Relaxed structures from a DFT study of In on Hf's site near the interface of amorphous HfO2 on amorphous InGa3Zn2O8

They can include metastable forms and reference structures, such as a clean host or a free molecule. Learned potentials proposed many of the starting structures, and made any amorphous part.

A periodic cell (Ga30Hf39In11O160Zn20, net moment 1 μB), relaxed in r2SCAN:
260
Lattice="11 0 0 0 11 0 0 0 25.96" pbc="T T T"
O 6.294 8.406 0.025
Ga 0.888 4.872 0.187
O 0.63 1.335 0.374
Ga 1.822 9.364 0.548
O 4.525 5.759 0.733
O 4.282 10.996 0.658
O 0.557 8.05 0.825
O 3.457 8.466 0.906
Zn 4.766 1.896 0.978
O 10.286 5.848 0.954
In 9.739 2.445 1.091
O 7.707 9.961 1.346
Zn 7.285 0.856 1.729
O 1.839 5.51 1.692
O 7.183 5.873 1.72
Zn 7.083 7.974 1.796
In 9.795 9.817 1.838
O 1.044 10.366 1.94
Ga 1.403 1.294 2.125
O 6.215 2.625 2.14
Zn 5.707 4.581 2.068
Ga 4.503 9.777 2.085
O 3.157 2.028 2.177
Ga 0.515 6.779 2.28
O 9.043 7.781 2.345
O 0.591 3.028 2.393
O 9.346 0.869 2.477
Ga 8.902 5.617 2.53
In 3.475 6.768 2.451
O 8.902 3.73 2.555
Zn 2.63 3.84 2.7
O 5.227 8.081 2.864
O 5.773 0.06 2.983
O 1.718 7.859 3.167
O 4.241 4.898 3.375
O 3.351 10.167 3.479
Zn 7.548 2.88 3.615
O 10.596 5.798 3.568
Zn 4.057 1.014 3.697
Ga 1.514 9.666 3.736
Ga 0.165 4.068 3.89
O 10.306 9.642 3.996
O 1.175 0.752 4.068
O 8.179 6.045 4.295
In 10.083 0.801 4.505
In 9.056 7.95 4.495
Ga 6.743 10.642 4.468
O 1.899 4.258 4.574
Ga 5.438 7.876 4.714
O 7.095 8.877 4.696
O 8.017 0.961 4.941
O 3.467 6.89 4.88
O 10.234 2.966 5.035
O 6.609 3.549 5.103
Ga 3.469 5.04 5.162
O 3.688 1.97 5.263
Ga 7.211 5.185 5.548
O 1.621 9.32 5.6
O 5.886 6.426 5.716
O 5.861 0.225 5.978
In 1.905 1.253 6.012
Ga 2.745 8.011 6.125
Zn 5.066 2.893 6.168
O 4.561 8.682 6.346
O 9.724 7.9 6.463
O 10.81 0.329 6.553
Zn 0.001 9.321 6.666
Ga 7.446 1.095 6.764
Ga 10.435 3.392 6.805
O 4.075 4.517 6.842
Ga 4.727 10.372 7.113
O 1.054 2.656 7.313
O 10.517 5.141 7.297
O 7.922 5.187 7.277
O 3.023 0.025 7.397
Zn 5.637 7.22 7.411
O 6.303 2.309 7.572
O 9.083 2.305 7.571
Ga 9.107 6.609 7.619
O 2.018 7.417 7.707
O 8.303 10.745 7.786
Ga 9.922 0.617 8.206
O 7.384 7.637 8.237
Zn 0.915 5.869 8.275
O 5.761 10.394 8.621
In 7.681 3.592 8.667
O 0.365 9.825 8.654
Ga 4.198 4.648 8.773
O 4.53 6.637 8.879
Ga 7.427 9.412 8.859
Ga 2.175 10.327 8.886
Zn 1.766 2.64 9.02
O 3.762 2.849 9.147
Zn 5.448 1.525 9.179
O 10.179 6.902 9.212
Ga 2.836 7.377 9.443
O 3.447 9.165 9.542
O 6 4.604 9.585
O 2.352 5.452 9.597
O 1.942 0.756 9.979
O 9.905 1.005 10.039
Ga 10.691 8.693 10.007
O 7.164 2.033 10.076
O 8.917 9.33 10.134
In 6.323 6.627 10.17
O 8.84 4.16 10.438
O 6.398 8.816 10.493
O 1.319 7.845 10.585
Ga 9.536 5.87 10.677
Ga 4.838 9.875 10.658
O 4.835 0.696 10.795
O 1.119 3.121 10.757
Ga 8.292 0.909 10.992
Zn 0.478 0.444 11.15
In 3.3 1.973 11.216
O 8.133 6.857 11.202
Ga 1.83 4.791 11.403
Zn 7.2 3.466 11.537
O 3.521 4.002 11.679
O 10.962 5.306 11.667
Ga 7.924 8.801 11.702
O 5.056 6.644 11.831
O 0.056 9.609 11.85
In 10.256 3.124 12.001
O 7.671 10.674 12.199
O 4.43 9.33 12.355
O 8.344 2.093 12.475
Ga 4.719 5.033 12.519
Ga 1.106 8.045 12.475
O 10.984 1.288 12.835
O 2.079 6.322 12.802
O 2.806 0.914 12.952
O 6.199 4.069 12.98
Zn 5.635 8.025 13.126
O 1.277 3.725 13.323
O 10.549 7.401 13.362
O 7.534 8.242 13.399
Zn 10.359 10.417 13.471
Zn 3.396 10.178 13.628
O 9.679 4.184 13.786
Hf 0.206 5.51 13.842
O 2.05 8.617 14.046
Hf 7.402 0.842 14.053
Hf 1.569 1.961 14.112
O 4.236 5.218 14.349
Zn 8.915 7.467 14.52
Hf 3.102 6.898 14.681
O 8.895 10.703 14.717
O 5.728 2.011 14.764
O 4.863 7.891 14.908
Hf 5.665 3.997 15.064
O 6.11 10.599 15.145
O 0.487 10.767 15.081
O 8.458 2.16 15.32
O 1.603 5.646 15.342
O 3.039 2.409 15.515
O 3.232 10.527 15.529
O 7.258 5.076 15.554
O 10.027 5.966 15.571
O 0.417 2.173 15.769
Hf 9.063 4.122 15.788
Hf 9.906 0.876 16.1
O 7.961 7.891 16.15
Hf 4.644 0.902 16.186
Hf 6.154 8.843 16.245
Hf 1.448 9.419 16.215
O 2.594 7.645 16.581
O 10.894 8.112 16.747
O 5.358 4.005 17.047
O 10.91 4.13 17.026
Hf 0.614 6.205 17.055
Hf 1.816 2.989 17.159
O 4.602 9.876 17.292
O 9.983 10.412 17.512
O 5.964 1.26 17.629
O 5.433 7.305 17.554
O 8.39 4.335 17.697
Hf 6.79 5.679 17.793
Hf 8.99 8.551 17.809
O 3.475 1.875 17.913
O 9.507 1.889 17.866
O 7.241 9.619 17.91
O 2.038 10.106 17.928
O 2.138 4.844 17.993
Hf 3.614 8.094 18.4
O 1.021 1.786 18.573
O 8.171 6.873 18.709
Hf 5.273 2.889 18.822
Hf 10.015 3.688 18.883
O 10.726 5.792 18.892
O 1.637 7.564 19.017
Hf 10.136 0.496 19.239
In 6.512 0.078 19.344
Hf 2.696 0.53 19.347
O 6.012 4.872 19.404
O 3.802 6.479 19.633
O 10.086 8.422 19.561
O 6.949 2.274 19.821
Hf 1.767 5.654 19.908
O 4.627 1.047 20.042
O 3.539 9.484 19.953
O 8.816 4.562 20.23
O 0.802 10.792 20.202
O 8.518 10.785 20.152
O 0.708 3.941 20.308
O 4.148 3.507 20.421
Hf 9.437 6.502 20.448
O 9.853 2.138 20.469
Hf 0.85 8.783 20.541
O 2.346 1.652 21.127
O 6.231 9.819 21.087
Hf 4.734 5.369 21.155
Hf 7.651 3.309 21.349
O 0.377 6.788 21.293
O 8.078 7.704 21.351
Hf 0.549 2.356 21.544
O 2.656 5.625 21.729
Hf 4.44 9.095 21.827
Hf 8.156 9.651 21.853
Hf 4.217 2.049 21.983
O 6.621 4.931 21.976
O 5.315 7.215 22.007
O 2.31 8.466 22.039
O 10.325 9.464 21.979
O 6.231 2.175 22.528
O 9.111 5.669 22.454
O 4.184 10.998 22.511
O 4.241 4.01 22.894
O 8.721 2.816 23.007
Hf 7.25 6.685 22.952
O 0.477 3.517 23.148
Hf 1.665 6.81 23.059
O 0.445 0.965 23.233
O 8.716 10.78 23.529
O 7.275 8.694 23.551
Hf 10.713 10.181 23.783
Hf 9.646 4.417 23.925
O 3.175 1.745 24.038
O 0.381 8.23 23.989
O 4.296 8.944 23.999
Hf 7.11 2.204 24.424
O 3.121 6.382 24.395
O 0.338 5.813 24.508
O 5.813 5.981 24.471
Hf 3.93 10.882 24.541
O 6.077 0.311 24.682
Hf 1.278 2.207 24.668
O 8.53 6.514 24.727
Hf 4.151 4.497 24.778
O 1.918 10.306 24.948
O 8.035 3.917 25.125
Hf 7.518 9.976 25.174
Hf 4.648 7.481 25.346
O 5.424 3.016 25.407
Hf 10.219 7.368 25.398
O 10.691 3.517 25.548
O 2.345 3.846 25.482
O 9.63 9.419 25.536
Zn 7.205 5.494 25.822
O 8.207 1.262 25.905

A periodic cell (Ga30Hf39In11O160Zn20, charge +1), relaxed in r2SCAN:
260
Lattice="11 0 0 0 11 0 0 0 25.96" pbc="T T T"
O 6.295 8.409 0.022
Ga 0.882 4.875 0.193
O 0.626 1.336 0.373
Ga 1.821 9.365 0.555
O 4.523 5.754 0.722
O 4.279 10.992 0.653
O 0.559 8.046 0.821
O 10.287 5.848 0.95
O 3.456 8.465 0.905
Zn 4.764 1.89 0.986
In 9.737 2.445 1.098
O 7.708 9.959 1.347
Zn 7.285 0.854 1.74
O 1.839 5.509 1.695
O 7.181 5.875 1.722
Zn 7.083 7.974 1.802
In 9.794 9.816 1.847
O 1.037 10.366 1.94
Ga 1.4 1.293 2.13
O 6.215 2.623 2.139
Zn 5.712 4.579 2.08
Ga 4.502 9.777 2.087
O 3.154 2.026 2.177
Ga 0.513 6.78 2.284
O 9.046 7.779 2.345
O 0.588 3.027 2.393
O 9.34 0.868 2.479
Ga 8.9 5.615 2.536
In 3.472 6.768 2.455
O 8.894 3.729 2.555
Zn 2.632 3.839 2.705
O 5.224 8.078 2.863
O 5.771 0.057 2.986
O 1.716 7.861 3.168
O 4.243 4.902 3.375
O 3.347 10.166 3.477
Zn 7.547 2.875 3.619
O 10.595 5.793 3.566
Zn 4.052 1.01 3.699
Ga 1.512 9.666 3.742
Ga 0.171 4.067 3.894
O 10.306 9.641 4.002
O 1.173 0.749 4.07
O 8.179 6.047 4.297
In 10.081 0.801 4.508
In 9.053 7.951 4.498
Ga 6.737 10.638 4.475
O 1.904 4.257 4.578
Ga 5.433 7.872 4.715
O 7.09 8.873 4.696
O 8.013 0.958 4.945
O 3.466 6.891 4.885
O 10.244 2.963 5.04
O 6.606 3.548 5.103
Ga 3.473 5.042 5.167
O 3.687 1.961 5.267
Ga 7.209 5.185 5.547
O 1.628 9.324 5.609
O 5.882 6.422 5.717
O 5.863 0.217 5.992
In 1.906 1.241 6.016
Ga 2.746 8.009 6.135
Zn 5.067 2.885 6.165
O 4.562 8.681 6.356
O 9.725 7.899 6.466
O 10.806 0.322 6.552
Zn 0.003 9.32 6.665
Ga 7.444 1.091 6.768
Ga 10.449 3.384 6.81
O 4.075 4.506 6.848
Ga 4.728 10.367 7.128
O 1.055 2.632 7.334
O 10.525 5.132 7.307
O 7.924 5.19 7.275
O 3.029 0.032 7.417
Zn 5.641 7.222 7.41
O 6.303 2.308 7.574
O 9.086 2.303 7.568
Ga 9.121 6.599 7.615
O 2.023 7.41 7.719
O 8.301 10.745 7.8
Ga 9.924 0.619 8.201
Zn 0.928 5.86 8.278
O 7.385 7.632 8.254
O 5.759 10.389 8.643
In 7.691 3.592 8.655
O 0.373 9.836 8.664
Ga 4.214 4.643 8.774
O 4.538 6.622 8.876
Ga 7.439 9.409 8.872
Ga 2.184 10.322 8.9
Zn 1.793 2.621 9.032
Zn 5.446 1.532 9.185
O 3.775 2.849 9.178
O 10.182 6.903 9.212
Ga 2.847 7.368 9.454
O 3.457 9.155 9.54
O 6.018 4.597 9.604
O 2.356 5.447 9.616
O 1.975 0.74 10.022
O 9.903 1.013 10.035
Ga 10.701 8.686 10.002
O 7.168 2.037 10.069
In 6.344 6.629 10.159
O 8.933 9.324 10.152
O 8.849 4.172 10.434
O 6.417 8.818 10.509
O 1.323 7.85 10.597
Ga 4.853 9.876 10.64
Ga 9.54 5.882 10.678
O 4.866 0.698 10.821
O 1.093 3.106 10.753
Ga 8.291 0.913 10.983
Zn 0.459 0.445 11.129
O 8.139 6.86 11.238
In 3.321 1.942 11.259
Ga 1.814 4.76 11.394
Zn 7.176 3.486 11.502
O 3.5 3.976 11.712
O 10.973 5.33 11.671
Ga 7.931 8.803 11.724
O 5.024 6.647 11.784
O 0.08 9.623 11.873
In 10.236 3.14 11.982
O 7.705 10.68 12.208
O 4.426 9.324 12.334
O 8.332 2.114 12.463
Ga 4.693 5.051 12.5
Ga 1.109 8.063 12.485
O 10.989 1.299 12.826
O 2.08 6.367 12.845
O 6.212 4.139 12.954
O 2.86 0.902 13.057
Zn 5.611 8.002 13.082
O 1.286 3.749 13.304
O 10.558 7.422 13.393
O 7.5 8.257 13.431
Zn 10.417 10.429 13.496
Zn 3.343 10.121 13.599
O 9.679 4.193 13.784
Hf 0.209 5.517 13.842
Hf 7.437 0.867 14.029
Hf 1.533 1.977 14.096
O 2.037 8.675 14.092
O 4.233 5.251 14.344
Zn 8.91 7.458 14.511
O 5.766 2.086 14.724
Hf 3.069 6.909 14.701
O 8.94 10.729 14.713
O 4.842 7.903 14.878
Hf 5.711 4.077 15.022
O 6.113 10.657 15.104
O 0.589 10.834 15.114
O 8.464 2.177 15.319
O 1.594 5.624 15.364
O 3.002 2.349 15.529
O 7.282 5.146 15.554
O 10.029 5.964 15.572
O 0.372 2.259 15.731
Hf 9.073 4.133 15.792
O 3.399 10.347 15.795
Hf 9.922 0.913 16.097
Hf 4.688 1.043 16.138
O 7.971 7.933 16.14
Hf 6.178 8.858 16.137
Hf 1.299 9.387 16.327
O 2.521 7.656 16.598
O 10.813 8.077 16.798
O 4.354 9.961 16.889
O 5.353 3.993 17.005
O 10.876 4.133 17.06
Hf 0.581 6.179 17.075
Hf 1.795 2.995 17.16
O 5.403 7.385 17.522
O 10.039 10.402 17.477
O 5.942 1.272 17.616
O 8.354 4.344 17.693
Hf 6.775 5.7 17.784
O 3.466 1.914 17.926
O 9.483 1.878 17.866
Hf 8.914 8.594 17.85
O 7.126 9.646 17.86
O 2.11 4.841 18.004
O 1.986 10.087 17.986
Hf 3.573 8.015 18.428
O 1.007 1.752 18.533
O 8.132 6.895 18.705
Hf 5.259 2.914 18.824
Hf 9.968 3.682 18.901
O 10.693 5.78 18.916
O 1.606 7.544 19.045
Hf 10.147 0.489 19.229
Hf 2.69 0.548 19.349
In 6.503 0.102 19.365
O 5.982 4.888 19.378
O 3.77 6.428 19.619
O 10.058 8.415 19.562
O 6.941 2.277 19.812
Hf 1.723 5.63 19.935
O 3.668 9.47 19.866
O 4.62 1.057 20.032
O 8.523 10.717 20.079
O 8.774 4.56 20.233
O 0.799 10.799 20.228
O 0.673 3.912 20.301
O 4.147 3.509 20.431
O 9.832 2.111 20.466
Hf 9.413 6.494 20.464
Hf 0.797 8.78 20.561
O 2.334 1.67 21.109
O 6.243 9.86 21.117
Hf 4.713 5.363 21.181
O 0.348 6.782 21.312
O 8.058 7.706 21.348
Hf 7.625 3.302 21.368
Hf 0.524 2.33 21.56
O 2.636 5.622 21.737
Hf 4.447 9.102 21.813
Hf 8.153 9.651 21.863
Hf 4.2 2.054 21.999
O 6.602 4.929 21.972
O 5.306 7.221 21.988
O 2.317 8.469 21.987
O 10.315 9.46 21.988
O 4.155 -0.001 22.497
O 6.215 2.172 22.527
O 9.089 5.665 22.451
O 4.231 4.019 22.901
O 8.712 2.815 23.007
Hf 7.243 6.684 22.96
O 0.464 3.51 23.144
Hf 1.667 6.825 23.07
O 0.444 0.96 23.237
O 8.715 10.787 23.527
O 7.287 8.691 23.553
Hf 10.711 10.182 23.801
Hf 9.637 4.42 23.933
O 3.169 1.746 24.028
O 0.387 8.237 23.987
O 4.295 8.943 23.987
Hf 7.101 2.198 24.433
O 3.12 6.39 24.393
O 0.337 5.815 24.5
O 5.812 5.988 24.465
Hf 3.923 10.878 24.539
O 6.069 0.305 24.671
Hf 1.273 2.213 24.674
O 8.533 6.503 24.725
Hf 4.148 4.501 24.798
O 1.913 10.303 24.948
O 8.025 3.915 25.125
Hf 7.516 9.982 25.182
Hf 4.647 7.489 25.35
O 5.415 3.01 25.406
Hf 10.22 7.366 25.399
O 10.685 3.518 25.548
O 2.339 3.849 25.482
O 9.63 9.418 25.534
Zn 7.2 5.495 25.826
O 8.198 1.254 25.904

A periodic cell (Ga30Hf39In11O160Zn20, charge +1), relaxed in HSE06:
260
Lattice="11 0 0 0 11 0 0 0 25.96" pbc="T T T"
O 6.301 8.393 0.025
Ga 0.852 4.869 0.216
O 0.607 1.332 0.381
Ga 1.803 9.341 0.565
O 4.274 0 0.666
O 4.498 5.759 0.733
O 0.609 7.969 0.776
O 3.455 8.473 0.916
Zn 4.731 1.905 0.999
O 10.251 5.841 0.971
In 9.703 2.443 1.1
O 7.683 9.965 1.351
Zn 7.25 0.859 1.731
O 1.814 5.498 1.71
O 7.172 5.875 1.728
Zn 7.074 7.971 1.807
In 9.754 9.845 1.864
O 0.989 10.345 1.935
Ga 1.368 1.291 2.13
Zn 5.696 4.589 2.109
Ga 4.484 9.782 2.095
O 3.119 2.026 2.182
O 6.192 2.625 2.154
Ga 0.491 6.773 2.285
O 9.054 7.803 2.341
O 0.557 3.021 2.395
O 9.314 0.881 2.488
Ga 8.888 5.606 2.542
In 3.443 6.775 2.452
O 8.872 3.726 2.554
Zn 2.605 3.839 2.707
O 5.198 8.085 2.865
O 5.747 0.059 3.001
O 1.691 7.864 3.155
O 4.208 4.919 3.373
O 3.31 10.178 3.459
Zn 7.534 2.873 3.631
O 10.578 5.786 3.568
Zn 4.022 1.015 3.697
Ga 1.486 9.669 3.729
Ga 0.149 4.064 3.89
O 10.263 9.665 4.008
O 1.149 0.757 4.066
O 8.168 6.071 4.293
In 10.065 0.813 4.511
In 9.026 7.971 4.49
Ga 6.723 10.659 4.483
O 1.88 4.251 4.578
Ga 5.421 7.891 4.706
O 7.074 8.894 4.678
O 3.445 6.902 4.877
O 8.002 0.974 4.951
O 10.222 2.97 5.039
O 6.588 3.588 5.093
Ga 3.436 5.06 5.154
O 3.681 1.962 5.274
Ga 7.197 5.215 5.548
O 1.594 9.323 5.584
O 5.88 6.458 5.715
O 5.865 0.236 6.002
In 1.888 1.282 6
Ga 2.727 8.031 6.109
Zn 5.059 2.914 6.16
O 4.538 8.71 6.322
O 9.7 7.915 6.449
O 10.786 0.348 6.549
Zn 10.978 9.343 6.648
Ga 7.447 1.111 6.773
Ga 10.421 3.402 6.804
O 4.06 4.538 6.821
Ga 4.703 10.389 7.107
O 1.03 2.654 7.311
O 10.511 5.147 7.3
O 7.925 5.204 7.268
O 3.002 0.046 7.378
Zn 5.625 7.269 7.398
O 6.314 2.334 7.569
O 9.075 2.326 7.586
Ga 9.117 6.612 7.6
O 2.005 7.436 7.687
O 8.293 10.775 7.816
Ga 9.922 0.638 8.208
O 7.374 7.652 8.242
Zn 0.901 5.906 8.266
O 0.354 9.864 8.648
O 5.747 10.372 8.612
In 7.681 3.625 8.673
Ga 4.202 4.699 8.738
O 4.516 6.675 8.864
Ga 7.435 9.421 8.857
Ga 2.155 10.38 8.874
Zn 1.745 2.694 9.017
O 3.745 2.913 9.134
Zn 5.488 1.564 9.164
O 10.16 6.931 9.202
Ga 2.821 7.413 9.414
O 5.995 4.651 9.535
O 3.417 9.201 9.505
O 2.337 5.497 9.593
O 1.945 0.812 9.971
O 9.918 1.014 10.043
Ga 10.694 8.726 9.994
O 7.18 2.084 10.101
In 6.341 6.652 10.127
O 8.924 9.351 10.15
O 8.828 4.207 10.442
O 6.403 8.835 10.487
O 1.309 7.884 10.571
Ga 4.842 9.908 10.567
O 4.842 0.722 10.736
O 1.058 3.194 10.742
Ga 9.517 5.91 10.668
Ga 8.311 0.942 10.98
In 3.346 2.027 11.135
Zn 0.496 0.51 11.169
O 8.12 6.898 11.211
Ga 1.804 4.85 11.382
Zn 7.282 3.499 11.585
O 3.479 4.029 11.692
O 10.942 5.397 11.676
Ga 7.91 8.843 11.697
O 5.076 6.615 11.78
O 0.105 9.667 11.852
In 10.309 3.155 12.048
O 7.643 10.726 12.183
O 4.404 9.366 12.262
O 8.441 2.102 12.478
Ga 4.753 5.009 12.471
Ga 1.135 8.111 12.458
O 2.057 6.387 12.783
O 2.914 1.074 12.917
O 0.123 1.323 12.919
O 6.18 4.017 12.996
Zn 5.599 8.049 12.992
O 1.246 3.846 13.296
O 10.566 7.515 13.405
O 7.485 8.299 13.401
Zn 3.48 10.305 13.546
Zn 10.472 10.455 13.505
O 9.657 4.265 13.77
Hf 0.164 5.607 13.824
Hf 7.46 0.86 14.04
O 2.131 8.65 14.027
Hf 1.738 2.142 14.076
O 4.245 5.237 14.292
Zn 8.929 7.646 14.497
Hf 3.112 6.877 14.62
O 8.914 10.72 14.667
O 5.82 2.024 14.802
O 4.872 7.896 14.793
Hf 5.598 3.998 15.092
O 6.161 10.606 15.227
O 8.585 2.159 15.305
O 1.609 5.653 15.282
O 0.342 10.499 15.262
O 3.287 10.682 15.441
O 3.19 2.614 15.497
O 7.207 5.077 15.576
O 10.021 6.009 15.622
O 0.623 1.97 15.752
Hf 9.033 4.163 15.754
Hf 9.946 0.813 16.103
Hf 6.133 8.73 16.103
Hf 1.752 9.437 16.099
Hf 4.729 0.943 16.184
O 8.045 8.158 16.178
O 2.737 7.596 16.56
O 0.122 8.056 16.795
O 10.931 4.033 16.953
Hf 0.715 6.084 17.039
O 5.37 3.979 17.088
Hf 1.865 2.921 17.155
O 5.46 7.156 17.415
O 4.871 9.749 17.508
O 9.649 10.319 17.546
O 5.966 1.251 17.701
O 8.406 4.266 17.674
Hf 9.396 8.319 17.719
Hf 6.783 5.613 17.832
O 3.498 1.827 17.886
O 9.573 1.8 17.878
O 2.298 10.039 17.874
O 2.139 4.799 17.986
O 6.198 9.563 18.097
Hf 3.657 8.016 18.447
O 1.069 1.717 18.555
O 8.211 6.858 18.639
Hf 10.023 3.621 18.846
O 10.717 5.767 18.837
Hf 5.246 2.881 18.858
O 1.684 7.519 19.047
Hf 10.066 0.392 19.267
Hf 2.667 0.498 19.338
O 6.027 4.82 19.461
In 6.419 0.161 19.553
O 3.821 6.396 19.629
O 10.123 8.379 19.593
O 6.912 2.266 19.885
Hf 1.76 5.61 19.929
O 3.528 9.4 20.021
O 4.555 1.055 20.087
O 0.808 10.675 20.064
O 8.418 10.69 20.116
O 8.828 4.499 20.2
O 0.675 3.906 20.277
O 4.092 3.502 20.44
Hf 9.424 6.448 20.441
O 9.868 2.042 20.456
Hf 0.899 8.729 20.591
O 2.281 1.616 21.15
Hf 4.702 5.342 21.208
O 6.221 9.846 21.242
O 0.364 6.732 21.282
O 8.082 7.667 21.346
Hf 7.614 3.346 21.385
Hf 0.511 2.355 21.573
O 2.631 5.618 21.741
Hf 4.423 9.083 21.887
Hf 8.165 9.605 21.887
Hf 4.149 2.045 22.026
O 6.576 4.925 22.02
O 5.302 7.203 22.017
O 10.351 9.507 21.962
O 2.279 8.429 22.112
O 9.066 5.607 22.419
O 6.178 2.186 22.542
O 4.121 10.996 22.539
O 4.192 4.006 22.919
O 8.677 2.817 23.016
Hf 7.24 6.667 22.964
Hf 1.625 6.766 23.102
O 0.44 3.528 23.16
O 0.421 0.972 23.254
O 8.728 10.742 23.548
O 7.334 8.649 23.583
Hf 10.72 10.171 23.803
Hf 9.603 4.421 23.959
O 0.302 8.193 23.965
O 4.294 8.945 24.03
O 3.136 1.741 24.064
Hf 7.062 2.192 24.435
O 3.109 6.386 24.404
O 0.308 5.8 24.537
O 5.801 5.977 24.485
Hf 3.898 10.877 24.566
O 6.061 0.292 24.677
Hf 1.242 2.224 24.688
O 8.546 6.421 24.704
Hf 4.122 4.502 24.81
O 1.889 10.269 24.956
O 8.006 3.88 25.153
Hf 7.514 9.98 25.193
O 5.385 3.01 25.416
Hf 10.187 7.366 25.423
Hf 4.646 7.477 25.371
O 2.312 3.855 25.494
O 10.659 3.511 25.566
O 9.635 9.41 25.574
Zn 7.189 5.47 25.834
O 8.176 1.244 25.905
